Crystal; Space group; System; Functional; Remark; Result
rocksalt LaN; Fm-3m; holes; HSE06 + spin-orbit coupling; -; "S at carrier concentration 1e+18 cm⁻³ and T = 900 K -82 μV/K; S at carrier concentration 1e+19 cm⁻³ and T = 900 K 402 μV/K; S at carrier concentration 1e+20 cm⁻³ and T = 900 K 362 μV/K; S at carrier concentration 1e+21 cm⁻³ and T = 900 K 190 μV/K"
Bi₂Ba₅O₁₀; Cc; n-type carriers; r2SCAN + spin-orbit coupling; -; "S at carrier concentration 1e+18 cm⁻³ and T = 900 K -590 μV/K; S at carrier concentration 1e+19 cm⁻³ and T = 900 K -393 μV/K; S at carrier concentration 1e+20 cm⁻³ and T = 900 K -202 μV/K; S at carrier concentration 1e+21 cm⁻³ and T = 900 K -42 μV/K"
NaCsSe; P4/nmm; n-type carriers; HSE06 + spin-orbit coupling; -; "S at carrier concentration 1e+18 cm⁻³ and T = 900 K -468 μV/K; S at carrier concentration 1e+19 cm⁻³ and T = 900 K -275 μV/K; S at carrier concentration 1e+20 cm⁻³ and T = 900 K -119 μV/K"
CuInSe2; P-4m2; holes; HSE06 + spin-orbit coupling; -; "S at carrier concentration 1e+18 cm⁻³ and T = 900 K 120 μV/K; S at carrier concentration 1e+19 cm⁻³ and T = 900 K 470 μV/K; S at carrier concentration 1e+20 cm⁻³ and T = 900 K 294 μV/K; S at carrier concentration 1e+21 cm⁻³ and T = 900 K 138 μV/K"
InIrRuTi; F-43m; holes; HSE06 + spin-orbit coupling; -; "S at carrier concentration 1e+18 cm⁻³ and T = 900 K 67 μV/K; S at carrier concentration 1e+19 cm⁻³ and T = 900 K 86 μV/K; S at carrier concentration 1e+20 cm⁻³ and T = 900 K 144 μV/K"
MgC₂; P4₂/mnm; holes; HSE06 + spin-orbit coupling; -; "S at carrier concentration 1e+18 cm⁻³ and T = 900 K 870 μV/K; S at carrier concentration 1e+19 cm⁻³ and T = 900 K 671 μV/K; S at carrier concentration 1e+20 cm⁻³ and T = 900 K 473 μV/K; S at carrier concentration 1e+21 cm⁻³ and T = 900 K 277 μV/K"
CdAg₂O₄; I4₁/a; holes; HSE06 + spin-orbit coupling; The holes are so heavy that they may hop rather than move in bands, which the calculation assumes; "S at carrier concentration 1e+18 cm⁻³ and T = 900 K 900 μV/K; S at carrier concentration 1e+19 cm⁻³ and T = 900 K 702 μV/K; S at carrier concentration 1e+20 cm⁻³ and T = 900 K 504 μV/K; S at carrier concentration 1e+21 cm⁻³ and T = 900 K 306 μV/K"
Zr₈Sc₂O₁₉; P-4m2; n-type carriers; r2SCAN + spin-orbit coupling; -; "S at carrier concentration 1e+18 cm⁻³ and T = 900 K -557 μV/K; S at carrier concentration 1e+19 cm⁻³ and T = 900 K -359 μV/K; S at carrier concentration 1e+20 cm⁻³ and T = 900 K -162 μV/K"
hexagonal GeSb₄Te₇; P-3m1; n-type carriers; HSE06 + spin-orbit coupling; -; S at carrier concentration 1e+20 cm⁻³ and T = 900 K -164 μV/K
PdSrBaO₃; C2/m; holes; HSE06 + spin-orbit coupling; -; "S at carrier concentration 1e+18 cm⁻³ and T = 900 K 808 μV/K; S at carrier concentration 1e+19 cm⁻³ and T = 900 K 610 μV/K; S at carrier concentration 1e+20 cm⁻³ and T = 900 K 411 μV/K; S at carrier concentration 1e+21 cm⁻³ and T = 900 K 212 μV/K"
ZrSiTe; P4/nmm; n-type carriers; HSE06 + spin-orbit coupling; -; "S at carrier concentration 1e+18 cm⁻³ and T = 900 K -9 μV/K; S at carrier concentration 1e+19 cm⁻³ and T = 900 K -9 μV/K; S at carrier concentration 1e+20 cm⁻³ and T = 900 K -9 μV/K; S at carrier concentration 1e+21 cm⁻³ and T = 900 K -6 μV/K"
MgS; R3m; electrons; HSE06 + spin-orbit coupling; -; "S at carrier concentration 1e+18 cm⁻³ and T = 900 K -464 μV/K; S at carrier concentration 1e+19 cm⁻³ and T = 900 K -270 μV/K; S at carrier concentration 1e+20 cm⁻³ and T = 900 K -113 μV/K"
ZnS; P6₃mc; n-type carriers; HSE06 + spin-orbit coupling; -; "S at carrier concentration 1e+18 cm⁻³ and T = 900 K -431 μV/K; S at carrier concentration 1e+19 cm⁻³ and T = 900 K -238 μV/K; S at carrier concentration 1e+20 cm⁻³ and T = 900 K -86 μV/K"
Sn₂Sb₂Te₅; P-3m1; holes; r2SCAN + spin-orbit coupling; The undoped crystal's own electrons and holes change the coefficient by 10 μV/K or more up to 10¹⁸ per cm³ at 300 K, up to 10¹⁹ at 600 K and up to 10²⁰ at 900 K, and the second set's often at heavier doping and lower temperature too. Those values hang on the gap, and on giving electrons and holes the same relaxation time. r2SCAN usually makes a gap too narrow. HSE06 gives these bands a gap of 0.15 eV; S at carrier concentration 1e+21 cm⁻³ and T = 900 K 91 μV/K
HgNaPO₄; Cmcm; holes; HSE06 + spin-orbit coupling; -; "S at carrier concentration 1e+18 cm⁻³ and T = 900 K 822 μV/K; S at carrier concentration 1e+19 cm⁻³ and T = 900 K 623 μV/K; S at carrier concentration 1e+20 cm⁻³ and T = 900 K 425 μV/K; S at carrier concentration 1e+21 cm⁻³ and T = 900 K 230 μV/K"
Bi2Ge2Se5; P-3m1; holes; HSE06 + spin-orbit coupling; -; S at carrier concentration 1e+18 cm⁻³ and T = 900 K 116 μV/K
antiperovskite AlSm₃C; -; n-type carriers; HSE06 hybrid DFT; -; "S at carrier concentration 1e+18 cm⁻³ and T = 900 K 25 μV/K; S at carrier concentration 1e+19 cm⁻³ and T = 900 K 24 μV/K; S at carrier concentration 1e+20 cm⁻³ and T = 900 K 10 μV/K; S at carrier concentration 1e+21 cm⁻³ and T = 900 K -74 μV/K"
Pd₂BaS₄; P2₁/m; holes; HSE06 + spin-orbit coupling; -; "S at carrier concentration 1e+18 cm⁻³ and T = 900 K 772 μV/K; S at carrier concentration 1e+19 cm⁻³ and T = 900 K 574 μV/K; S at carrier concentration 1e+20 cm⁻³ and T = 900 K 375 μV/K; S at carrier concentration 1e+21 cm⁻³ and T = 900 K 181 μV/K"
Sn₃As₂Te₂S₄; R-3m; holes; r2SCAN + spin-orbit coupling; The undoped crystal's own electrons and holes change the coefficient by 10 μV/K or more up to 10¹⁸ per cm³ at 300 K, up to 10¹⁹ at 600 K and up to 10²⁰ at 900 K, and the second set's often at heavier doping and lower temperature too. Those values hang on the gap, and on giving electrons and holes the same relaxation time. r2SCAN usually makes a gap too narrow. HSE06 gives these bands a gap of 0.18 eV; S at carrier concentration 1e+21 cm⁻³ and T = 900 K 95 μV/K
MnAlSi; Pnma; electrons; HSE06 + spin-orbit coupling; -; "S at carrier concentration 1e+18 cm⁻³ and T = 900 K -762 μV/K; S at carrier concentration 1e+19 cm⁻³ and T = 900 K -564 μV/K; S at carrier concentration 1e+20 cm⁻³ and T = 900 K -369 μV/K; S at carrier concentration 1e+21 cm⁻³ and T = 900 K -193 μV/K"
ordered WSe₁.₅S₀.₅; P-6m2; holes; r2SCAN + spin-orbit coupling; The undoped crystal's own electrons and holes change the coefficient by 10 μV/K or more up to 10¹⁸ per cm³ at 600 K and up to 10¹⁹ at 900 K, and the second set's often at heavier doping and lower temperature too. Those values, of which some even have their sign reversed, hang on the gap, and on giving electrons and holes the same relaxation time. r2SCAN usually makes a gap too narrow. HSE06 gives these bands a gap of 0.77 eV; S at carrier concentration 1e+18 cm⁻³ and T = 900 K -17 μV/K
AlCu₂BSe₄; I-4; n-type carriers; HSE06 + spin-orbit coupling; -; "S at carrier concentration 1e+18 cm⁻³ and T = 900 K -636 μV/K; S at carrier concentration 1e+19 cm⁻³ and T = 900 K -440 μV/K; S at carrier concentration 1e+20 cm⁻³ and T = 900 K -262 μV/K; S at carrier concentration 1e+21 cm⁻³ and T = 900 K -131 μV/K"
β-GaS; P6₃/mmc; holes; HSE06 + spin-orbit coupling; -; S at carrier concentration 1e+21 cm⁻³ and T = 900 K 80 μV/K
ordered Sc₂Te₂.₅S₀.₅; C2/m; n-type carriers; r2SCAN + spin-orbit coupling; The undoped crystal's own electrons and holes change the coefficient by 10 μV/K or more up to 10²⁰ per cm³ at 300 K, up to 10²¹ at 600 K and up to 10²¹ at 900 K, and the second set's often at heavier doping and lower temperature too. Those values, of which some even have their sign reversed, hang on the overlap, and on giving electrons and holes the same relaxation time. r2SCAN can close a real gap; "S at carrier concentration 1e+18 cm⁻³ and T = 900 K -5 μV/K; S at carrier concentration 1e+19 cm⁻³ and T = 900 K -5 μV/K; S at carrier concentration 1e+20 cm⁻³ and T = 900 K -9 μV/K"
LaSeO₃F; P2₁/m; n-type carriers; HSE06 + spin-orbit coupling; -; "S at carrier concentration 1e+18 cm⁻³ and T = 900 K -787 μV/K; S at carrier concentration 1e+19 cm⁻³ and T = 900 K -589 μV/K; S at carrier concentration 1e+20 cm⁻³ and T = 900 K -391 μV/K; S at carrier concentration 1e+21 cm⁻³ and T = 900 K -196 μV/K"
K4CdBr6; R-3c; electrons; r2SCAN + spin-orbit coupling; -; S at carrier concentration 1e+21 cm⁻³ and T = 900 K -21 μV/K
ordered SnTe₀.₂S₀.₈; C2/m; holes; r2SCAN + spin-orbit coupling; The undoped crystal's own electrons and holes change the coefficient by 10 μV/K or more up to 10¹⁹ per cm³ at 300 K, up to 10¹⁹ at 600 K and up to 10²⁰ at 900 K, and the second set's often at heavier doping and lower temperature too. Those values hang on the gap, and on giving electrons and holes the same relaxation time. r2SCAN can close a real gap. HSE06 gives these bands no gap; S at carrier concentration 1e+18 cm⁻³ and T = 900 K 9 μV/K
21H-SiC; P3m1; holes; r2SCAN + spin-orbit coupling; -; "S at carrier concentration 1e+18 cm⁻³ and T = 900 K 756 μV/K; S at carrier concentration 1e+19 cm⁻³ and T = 900 K 558 μV/K; S at carrier concentration 1e+20 cm⁻³ and T = 900 K 360 μV/K; S at carrier concentration 1e+21 cm⁻³ and T = 900 K 171 μV/K"
Bi₄GeTe₆S; P-3m1; holes; HSE06 + spin-orbit coupling; -; "S at carrier concentration 1e+18 cm⁻³ and T = 900 K -35 μV/K; S at carrier concentration 1e+19 cm⁻³ and T = 900 K 3 μV/K"
Bi2W2O9; Pbcn; electrons; r2SCAN + spin-orbit coupling; -; "S at carrier concentration 1e+18 cm⁻³ and T = 900 K -702 μV/K; S at carrier concentration 1e+19 cm⁻³ and T = 900 K -504 μV/K; S at carrier concentration 1e+20 cm⁻³ and T = 900 K -308 μV/K; S at carrier concentration 1e+21 cm⁻³ and T = 900 K -137 μV/K"
gamma-B; -; holes; HSE06 + spin-orbit coupling; -; "S at carrier concentration 1e+18 cm⁻³ and T = 900 K 731 μV/K; S at carrier concentration 1e+19 cm⁻³ and T = 900 K 533 μV/K; S at carrier concentration 1e+20 cm⁻³ and T = 900 K 338 μV/K; S at carrier concentration 1e+21 cm⁻³ and T = 900 K 163 μV/K"
6H-CdI₂; P3m1; holes; r2SCAN + spin-orbit coupling; -; "S at carrier concentration 1e+18 cm⁻³ and T = 900 K 766 μV/K; S at carrier concentration 1e+19 cm⁻³ and T = 900 K 568 μV/K; S at carrier concentration 1e+20 cm⁻³ and T = 900 K 372 μV/K; S at carrier concentration 1e+21 cm⁻³ and T = 900 K 189 μV/K"